First-principles data

[r2SCAN+rVV10] freestanding (110)-oriented ZrO2 thin film 16 cation layers thick, cut from the ferroelectric orthorhombic Pca2_1 phase, c as the polar axis, unpassivated (remark: not checked against measurements): ECN of cation layer 7 from each surface, averaged over the two sides = 6.8, ECN of cation layer 8 from each surface, averaged over the two sides = 6.8
[r2SCAN+rVV10] freestanding (101)-oriented HfO2 thin film 8 cation layers thick, cut from the ferroelectric orthorhombic Pca2_1 phase, polar direction c, strained +3% along both in-plane directions, no surface passivation (remark: not checked against measurements; it may have no barrier to the lower form; only metastable): effective coordination number in cation layer 7, counted from the positively polarized surface = 5.6, effective coordination number in cation layer 8, counted from the positively polarized surface = 4.6
[r2SCAN+rVV10] freestanding (101)-oriented Hf0.5Zr0.5O2 thin film 8 cation layers thick, cut from the ferroelectric orthorhombic Pca2_1 phase, +1.5% in-plane biaxial strain, no adsorbates, polar axis along [001], Hf and Zr on alternating planes (remark: not checked against measurements; it may have no barrier to the lower form; only metastable): effective coordination number in cation layer 7, counted from the positively polarized surface = 5.9, effective coordination number in cation layer 8, counted from the positively polarized surface = 4.7